At the r²SCAN+rVV10 level, a surface O atom (bonded to H and Si, and to B of the adsorbate; donating an H bond to O; 0.1 Å below the adsorbate-free surface's top heavy atom) beside intact adsorbed BF3 on α-SiO2(0001) (quartz) with 9.7 geminal Si–OH groups per nm² (coverage 0.70 × 10¹⁴ cm⁻²) shows an oxygen–hydrogen bond length of 1.02 angstrom, an oxygen–silicon bond length of 1.67 angstrom, a r(O_surf–B_ads) of 1.62 angstrom and a H···O distance as donor D in D–H···O of 1.55 angstrom.
At the r²SCAN+rVV10 level, a surface O atom (bonded to H and 2 Al, and to Al of the adsorbate; donating 2 H bonds to O; 0.1 Å above the adsorbate-free surface's top heavy atom) beside intact adsorbed AlHMe2 on hydroxylated α-Al2O3(0001) surface with 15.3 bridging OH groups per nm² (coverage 0.73 × 10¹⁴ cm⁻²) shows an oxygen–hydrogen bond length of 0.99 angstrom, a shortest O–Al bond of 1.90 angstrom, an O-Al bond length (max) of 2.16 angstrom, a r(O_surf–Al_ads) of 1.90 angstrom and a H···O length of the shortest donated hydrogen bond of 2.02 angstrom.
At the r²SCAN+rVV10 level, an O atom (bonded to H and P; donating an H bond to O; O-P 1.56 Å) of intact adsorbed BuPO3H2 on hydroxylated monoclinic HfO2(-111), with 2.3 terminal OH and 2.3 bridging OH per nm² (coverage 0.76 per nm²) (remark: at best metastable, as a reacted form is lower) shows an oxygen–hydrogen bond length of 1.01 angstrom, a H···O distance as donor D in D–H···O of 1.63 angstrom and a height relative to the topmost heavy atom of the surface before adsorption of 1.6 angstrom.